First-principles data

rev-vdW-DF2 predicts that trigonal Ge2S5SbSc [P3m1] has a formation energy per atom of -0.82 eV/atom.
r2SCAN meta-GGA predicts that monoclinic ordered Hf0.5Ti0.5N [C2/m] (+0.8% (001) biaxial strain) has a DOS within ~0.2 eV of EF of 0.401 states/eV per atom, a strain energy of 2.325 meV/atom and an average in-plane stress (tensile positive) of 4.497 GPa.
GLLB-SC predicts that triclinic ordered Sn0.0625Ge0.3125Si0.625 [P1] has a theoretical minimum direct band gap of 0.879 eV.
DFT (PBEsol) predicts that trigonal B2N3Sc [P3m1] (cell parameters taken from AlB2N3) has an average distance from each atom to its closest neighbor of 1.567 angstrom and a mean distance between the scandium site and the 4 closest atoms of 1.900 angstrom.